First-principles data

Q: What does r2SCAN+D3(BJ) give for a sheet of PbHgTe2?
A: The ionization potential is 5.43 eV.

Q: What does RPBE+D3 give for a two-dimensional (2D) nanosheet of Bi2Te3 (bilayer, parallel stacking, Te above subsurface Te)?
A: The ionization potential is 5.05 eV.

Task: estimate the HSE06@PBE result for a sheet of Ga2TeSe (two layers, parallel, Te over Se) (remark: doubtful).
Answer: ionization potential 5.81 eV

Task: estimate the DFT-LDA result for a two-dimensional (2D) nanosheet of ordered In0.5Ga0.5Se (bilayer, parallel stacking, Se over Se) (remark: doubtful).
Answer: ionization potential 6.05 eV

Q: What does PBE+D3(BJ) give for a two-dimensional (2D) nanosheet of MoSe2?
A: The ionization potential is 5.29 eV.

Q: What does r2SCAN meta-GGA give for a two-dimensional (2D) nanosheet of WS2 (bilayer, one layer rotated by 180°, S directly above W)?
A: The ionization potential is 5.45 eV.

Task: estimate the rev-vdW-DF2 result for a sheet of Cr2Se2Te (remark: doubtful).
Answer: ionization potential 5.38 eV

Q: What does HSE06@PBE give for a two-dimensional (2D) nanosheet of ZrAsBr (parallel-stacked bilayer, As on top of Br) (remark: doubtful)?
A: The ionization potential is 5.00 eV.